First-principles data

Formula & Space group & Case & Functional & Remark & Mean outward shift of the defect site's first shell of neighbours [Å] & Largest shift of a host atom [Å] \\
\hline
B5 Fe12 Si1 & Immm, #71 & Vac_Fe⁰ (14-fold site), supercell size: 36 atoms & r2SCAN meta-GGA & doubtful: the cells may differ in a second way, such as a distortion that only some of them made, so their differences needn't come from the stated change & -0.052 & 0.483 \\
Sc4SSe5 & C2/m & neutral S-on-Se antisite (site 1 of 3), 30-atom cell & r2SCAN meta-GGA & - & -0.072 & 0.075 \\
Cu1 Ni1 Pt2 Ti2 Zn2 & P4̄m2, #115 & Vac_Zn⁰, supercell size: 32 atoms & DFT (PBEsol) & - & -0.091 & 0.260 \\
Ca3 N1 Te1 & Pm3̄m, #221 & Vac_Ca⁰, supercell size: 40 atoms & r2SCAN meta-GGA & - & 0.135 & 0.185 \\
Mg2 Rh1 Zr1 & F4̄3m, #216 & Vac_Mg⁰ (next to 4 Mg and 4 Zr), supercell size: 32 atoms & r2SCAN meta-GGA & - & -0.279 & 0.745 \\
Al1 Fe1 Mn1 Mo1 V1 & R3m, #160 & neutral vanadium-on-Al antisite, supercell size: 35 atoms & r2SCAN meta-GGA & - & -0.017 & 0.084 \\
B2AsP & P-4m2 & neutral B vacancy, 32-atom cell & r2SCAN meta-GGA & - & 0.001 & 0.098 \\
double perovskite Ca₂CoWO₆ & - & Vac_O⁰ (site 1 of 3), supercell size: 40 atoms & r2SCAN meta-GGA & - & 0.021 & 0.160 \\
Fe1 Ge1 Ni6 & P4/mmm, #123 & Vac_Ni⁰ (next to 4 Fe and 8 Ni), supercell size: 32 atoms & r2SCAN meta-GGA & - & -0.028 & 0.066 \\
C1 Nb1 & P6₃/mmc, #194 & Vac_C⁰ (site 1 of 2), supercell size: 48 atoms & r2SCAN meta-GGA & - & 0.044 & 0.051 \\
Ti3Ir & Immm & neutral Ir vacancy, 36-atom cell & r2SCAN meta-GGA & - & -0.135 & 0.179 \\
Hf1 Pt3 Se6 Te2 & P3m1, #156 & Vac_Pt⁰ (site 3 of 3), supercell size: 36 atoms & r²SCAN+D3(BJ) & - & 0.093 & 0.251 \\
C2 Pt1 Ti3 & P6₃/mmc, #194 & Vac_Pt⁰, supercell size: 48 atoms & r2SCAN meta-GGA & - & -0.004 & 0.044 \\
Ag2 Al9 Cu2 Ni2 & P3m1, #156 & Vac_Ni⁰ (site 2 of 2), supercell size: 45 atoms & r2SCAN meta-GGA & - & -0.017 & 0.188 \\
PbTe2 & Pa-3 & neutral Te vacancy, 24-atom cell & r2SCAN meta-GGA & - & -0.439 & 0.439 \\
Ge3 Ir4 La2 Rh1 & P4̄m2, #115 & Ir_Ge⁰ (4-fold site), supercell size: 30 atoms & r2SCAN meta-GGA & - & 0.131 & 0.187 \\
K1 S8 V5 & C2/m, #12 & Va_S⁰ (site 4 of 4), supercell size: 28 atoms & DFT (PBEsol) & doubtful: the cell, or its vacuum, may be too small for this result & 0.349 & 0.531 \\
RbCO2 & Pbam & neutral O vacancy (site 1 of 2), 32-atom cell & HSE06 hybrid DFT & - & -0.224 & 0.235 \\
Pt2 Si4 Ti1 W1 & P4/mmm, #123 & Vac_W⁰, supercell size: 32 atoms & r2SCAN meta-GGA & - & -0.074 & 0.100 \\
Pr3 Tl1 & Pm3̄m, #221 & Vac_Tl⁰, supercell size: 32 atoms & DFT (PBEsol) & - & -0.047 & 0.047 \\
In5Al3Sb8 & Cm & neutral In vacancy (site 4 of 5), 48-atom cell & r2SCAN meta-GGA & - & -0.428 & 0.442 \\
C1 Sc3 & R3̄m, #166 & Vac_C⁰, supercell size: 36 atoms & r2SCAN meta-GGA & - & 0.089 & 0.092 \\
BaSrMg2Si2 & P4mm & neutral Si vacancy (site 1 of 2), 24-atom cell & r2SCAN meta-GGA & - & 0.018 & 0.143 \\
TaWSe2Te2 & P3m1 & neutral Ta vacancy (next to 3 Se and 3 Te), 36-atom cell & r²SCAN+rVV10 & - & 0.052 & 0.203 \\